Calculated properties

Crystal  Symmetry  Case  Method  Remark  Result
zincblende Si₀.₅Ge₀.₅  F4̄3m, No. 216  Ir_{Si}, ordered compound, not a random alloy, M_tot(q = +1) = 0 μB, M_tot(q = 0) = 1 μB  HSE06 + one-dimensional multiphonon theory  other routes probably dominate; such values missed their lab check badly, and real capture can be far faster  direct multiphonon capture cross-section at 300 K (hole capture at charge 0) 7.4e-20 cm²; direct multiphonon capture cross-section at 150 K (hole capture at charge 0) 7.7e-23 cm²; direct multiphonon capture cross-section at 450 K (hole capture at charge 0) 2.5e-18 cm²; direct multiphonon capture coefficient at 300 K (hole capture at charge 0) 1.3e-12 cm³/s; activation energy of the capture cross-section near 300 K (hole capture at charge 0) 0.24 eV
Sn at the Σ7 (0001) twist grain boundary in hcp Ru  -  substituting on the most compressed Ru site, one solute atom per 1.33 nm²  r²SCAN  this method missed its lab check  segregation energy from a substitutional site in bulk Ru (negative if bound) -0.04 eV
a-SiO₂ terminated by OH at an areal density of 4.1 nm⁻²  -  loss peak (mostly the bend of OH bonded to Hf and Si) in the infrared difference spectrum (after less before, reacting groups only, field normal to the surface, 20 cm-1 line width) of the step O-H* + O-HfI3* → (O)2HfI2* + HI (earlier: HfI4 binds at O-H and loses I as HI), supercell cross-section 1.5 nm²  r²SCAN+rVV10  not checked against measurements; one small patch, and a learned potential made the glass; the product may have lower forms  infrared intensity lost (per cell, as that of one line of the same height) 43 km/mol
freestanding anatase (I41/amd) TiO₂ (101) slab with 6 cation layers  -  unpassivated slab, 2×1 in-plane supercell, 2 Gd in place of Ti and 1 missing O per 39 Å², dopants in the second cation plane  r²SCAN on r²SCAN+rVV10 geometries  the same calculation in r2SCAN+rVV10 missed its lab check  segregation energy from the film's middle (negative if favorable) -0.207 eV per Gd
Zn+Hf co-substituted Al₀.₇₅Sc₀.₂₅N in the zinc blende structure (cation site fractions: Zn 4.17%, Hf 4.17%)  -  stress-free, Al₃₂Sc₁₂Hf₂Zn₂N₄₈ SQS supercell, one configuration  r²SCAN+rVV10  not checked against measurements  lattice constant a 4.521 Å
fluorinated monoclinic HfO₂(001) surface with 7.6 bridging F atoms per nm²  -  C atom (bonded to 3 H and N; one of 2 alike) of intact adsorbed SiMe3(NMe2), adsorbate coverage of 0.95 per nm²  r²SCAN+rVV10  one of several forms of this termination; the surface is metastable, as it has a lower form  shortest bond length C-H 1.09 Å; longest bond length C-H 1.10 Å; bond length C-N 1.49 Å; height above the adsorbate-free surface's top heavy atom 1.9 Å
a-InGaZnO (In:Ga:Zn = 1:2:1)  -  O atom (bonded to 1 In, 1 Ga and 1 Zn; 3.73 Å from the defect) at an O vacancy (charge +2; the missing O was bonded to 1 In, 1 Ga and 2 Zn; nearest metals Ga at 2.5 Å, In at 2.6 Å, Zn at 2.6 Å, Zn at 3.4 Å and Ga at 3.5 Å)  HSE06 on r²SCAN geometries  such values missed their lab check; a learned potential made the glass  quadrupole coupling C_Q of ¹⁷O 5.85 MHz
a-InGaZnO (In:Ga:Zn = 2:3:1)  -  O atom (neighbours Ga at 2.01 Å (which has 4 O), Zn at 2.07 Å (4 O), In at 2.18 Å (4 O), In at 2.25 Å (6 O); 1.93 Å from the defect) at an O vacancy with one H 4.2 Å away (charge -1; as H on metal; the missing O was bonded to 2 In and 2 Ga; the metals nearest to the vacant site are In at 1.6 Å, Zn at 1.8 Å, Ga at 1.9 Å, Ga at 3.1 Å and Ga at 3.6 Å)  HSE06 ΔSCF on r²SCAN geometries  not checked against measurements; a learned potential made the glass; it may ionize in a larger cell; metals trap two of the electrons, and in HSE06 such forms are almost never as stable as charge +1; without the cell's charged background, about 0.2 eV higher per unit of positive charge  core-level O 1s binding-energy shift (relative to its element's mean in the defect-free film) -1.12 eV
initially bare α-Al2O3(1-102), after replacing 6.6 O per nm² by S  -  1.22 nm² cell  r²SCAN+rVV10  a rebuilt layer, which a real surface needn't reach  highest occupied level of the slab's upper half (relative to vacuum) -6.56 eV; lowest unoccupied level of the slab's upper half (relative to vacuum) -3.32 eV
germanium (Ge)  -  Nb_{Ge}, most stable configuration of each charge state  HSE  -  relaxation volume (charge -1, Fermi level at the valence band top) 10.6 Å³; relaxation volume (charge -1, Fermi level at the conduction band bottom) 2.5 Å³; slope of the formation energy with tensile biaxial strain in the (001) plane (charge -1, Fermi level at the valence band top) -62 meV/%; slope of the formation energy with tensile strain under uniaxial stress along [110] (charge -1, Fermi level at the valence band top) -30 meV/%
Ge on Si's site near the interface of HfO2/SiO2 on Si(001)  -  0.7 Å into the amorphous SiO2 from interface 2, the first interface of SiO2 with HfO2, at a site bonded to 4 O  HSE  one site in one model; this method missed its lab check  isotropic Ge-73 hyperfine coupling of the atom with the most spin (charge state -1) -931.4 MHz
IGZO (InGaZnO₄)  P2/m, No. 10  V_{In}–N_{O}, Ga and Zn ordered in rows, charge +1, C1 symmetry, local vibrational mode: the 3rd highest of 3 found about its light atoms, mostly of atoms other than the defect's N  r²SCAN  the defect has a further local mode, which wasn't calculated; may lie within the host's longitudinal optical band  share of the mode's kinetic energy (on an O 1.39 Å from the defect's N) 0.36; share of the mode's kinetic energy (on an O 1.38 Å from the defect's N) 0.32; share of the mode's kinetic energy (on a nearby O) 0.15; share of the mode's kinetic energy (on the defect's N) 0.05